Calculated properties

AuCa2Zn (space group Amm2, No. 38)
functional: r2SCAN meta-GGA
colour CIELAB (L*): 85
colour CIELAB (a*): 4
colour CIELAB (b*): 12
colour CIELAB (C*): 13

BaLaNiS3 (space group Cmcm, No. 63)
functional: r²SCAN+rVV10
hole mass (along a): 1.1 m_e
hole mass (along c): 3.2 m_e
hole mass (along b): 12 m_e

Na2PaS6Sc2 (space group C2/m, No. 12)
functional: HSE06 hybrid DFT
computed least direct gap: 1.62 eV

SrBiS2F (space group P4/nmm)
functional: r²SCAN+rVV10
electron density of states mass: 1.2 m_e
effective density of conduction states at 300 K: 3.2e+19 per cm³
distance to the next conduction band: 0.00 eV
hole mass: 0.25 m_e
hole density of states mass: 1.3 m_e
effective density of valence states at 300 K: 3.9e+19 per cm³

Mo2Pd4Pt3 (space group P-1, No. 2)
functional: r2SCAN meta-GGA
permittivity at 633 nm (ε1): -9.0
permittivity at 633 nm (ε2): 44

Al2Ga3Zr (space group Cmmm, No. 65)
functional: r2SCAN meta-GGA
states at the Fermi level: 0.41 per eV per atom

InSe6Sr5 (space group C2/m, No. 12)
functional: r²SCAN+rVV10
net moment: 0.00 μB per atom

CuAl2Cl8 (space group P21/c)
functional: r²SCAN+U+rVV10
mean Bader basin volume (Cu): 10.9 Å³
mean Bader basin volume (Al): 4.6 Å³
mean Bader basin volume (Cl): 32.2 Å³